Simulation summary

* trigonal As2 Ga3 N1 (P3m1), uniaxial strain ∥ [0001]: +1%: DFT (PBE) average lateral strain -0.218 %
* CrPdOSe (Pm), -0.8% uniaxial strain along [001]: DFT-LDA a-axis lattice constant 5.137 angstrom, lattice parameter b 3.054 angstrom, c 7.076 angstrom, D_calc 7.778 g/cm^3, average nearest-neighbor distance 2.056 angstrom, smallest first-neighbour distance of palladium 2.030 angstrom